Simulation summary

Within PET-OMat-S (machine-learned potential), Pt₈Al(100) (space group #139) (12.4 Å thick film) is found to have a γ_surf of 1.9 J/m^2. RuIr₃Co(100) (space group #12) (9.7 Å thick film) was studied in PBEsol, where its γ_surf equals 3.2 J/m^2. WV₂O₆(001) (space group #136) (8.6 Å thick film) was studied in PBEsol, where its γ_surf equals 1.3 J/m^2. Within GAM, InAl₅(110) (space group #123) (8.3 Å thick film) is found to have a γ_surf of 1.4 J/m^2. Within r²SCAN, Ba₂BiI(10-10) (space group #166) (13.1 Å thick film) is found to have a γ_surf of 0.6 J/m^2. Within r²SCAN, the (100) surface of CoPd2 (space group C2/m) (19.4 Å film) is found to have a γ_surf of 1.8 J/m^2. The (110) surface of ScZr2Co (space group Pnma) (7.6 Å film) was studied in r2SCAN+rVV10 (remark: doubtful: it includes the strain energy of another functional's geometry), where its γ_surf equals 1.9 J/m^2. Within PBEsol, Co₄PtNi₄(110) (space group #139) (5.3 Å thick film) is found to have a γ_surf of 3.0 J/m^2. Mg₄NiAu₂(10-10) (space group #166) (6.4 Å thick film) was studied in rMS-RPBEl (remark: doubtful: it includes the strain energy of another functional's geometry), where its γ_surf equals 1.1 J/m^2. Within LDA, the (110) surface of BaMg3 (space group Fm-3m) (16.5 Å film) (remark: doubtful: it includes the strain energy of another functional's geometry) is found to have a γ_surf of 0.6 J/m^2. In₄PAs₃(100) (space group #31) (8.5 Å thick film) was studied in HSE06, where its γ_surf equals 0.6 J/m^2. Cs₂RbAsF₆(110) (space group #225) (13.3 Å thick film) was studied in optB88-vdW (remark: doubtful: it includes the strain energy of another functional's geometry), where its γ_surf equals 0.4 J/m^2.